Q: What does PBEsol give for v_Rh[0] (14-fold site) in Y2Rh5P2 (space group P4/mmm) (36-atom supercell)?
A: The near-Fermi-level density of states (DOS, window half-width ≈ 0.4 eV) is 0.456 states/eV per atom.

Task: estimate the vdW-DF-cx result for VSn2TaTe8 (space group P2/m).
Answer: net magnetization 0.09 Bohr magnetons per atom

Q: What does r²SCAN+D3(BJ)-ATM give for a neutral Ag vacancy in BaAgBiS3 (space group P21/m) (24-atom cell, from the pure elements)?
A: The defect formation energy is 0.89 eV.

Task: estimate the r2SCAN result for Ba substituting for Rb in RbKAuSb (space group P21/m) (1 in 8).
Answer: substitutional energy 0.02 eV

Task: estimate the r2SCAN result for a neutral Hf vacancy (15-fold site) in Hf5IrNi2 (space group Fmmm) (32-atom cell).
Answer: near-Fermi-level density of states (DOS, window half-width ≈ 0.4 eV) 0.917 states/eV per atom

Task: estimate the r2SCAN result for Zn3HgV4O14 (space group C2).
Answer: density ρ 4.856 g/cm3, mean nearest-neighbour distance 1.771 Å, lattice constant a 10.48 Å, b-axis lattice constant 8.543 Å, unit-cell edge length c 6.885 Å and conventional-cell β 113.8 °

Q: What does BLYP give for Br_O (next to 3 Ga) in InGaZnO4 (space group R3m) (1/28 substitution) (remark: doubtful: it includes the strain energy of another functional's geometry)?
A: The substitutional energy is 5.46 eV.

Task: estimate the LDA result for v_O[0] (next to 1 Ge and 3 Zn) in Zn4SnGeO8 (space group C2/m) (pure-element reservoirs, 28-atom supercell) (remark: doubtful: it includes the strain energy of another functional's geometry).
Answer: defect formation energy 4.49 eV

Q: What does PBEsol give for v_Hf[0] (next to 4 Au, 6 Hf and 3 Zn) in Hf4AuZn3 (space group Pmm2) (pure-element reservoirs, 32-atom supercell)?
A: The defect formation energy is 2.52 eV.

Task: estimate the r2SCAN result for a neutral I vacancy (site 3 of 3) in Zn3SbI3 (space group Pm) (28-atom cell).
Answer: calculated widest gap in the density of states around EF 0.980 eV and calculated E_LUMO − E_HOMO 0.000 eV

Q: What does r2SCAN give for the MgCu2Zn4 (101) surface (space group I4/mmm) (film 7.7 angstroms in thickness)?
A: The near-Fermi-level density of states (DOS, window half-width ≈ 0.2 eV) is 0.350 states/eV per atom.

Q: What does PBEsol give for Ba2Lu2CuAgS6 (space group Amm2)?
A: The density ρ is 6.141 g/cm3, the mean nearest-neighbour distance is 2.550 Å, the lattice constant a is 10.01 Å, the b-axis lattice constant is 3.973 Å, the unit-cell edge length c is 13.44 Å and the average distance between Cu and its 4 nearest neighbours is 2.339 Å.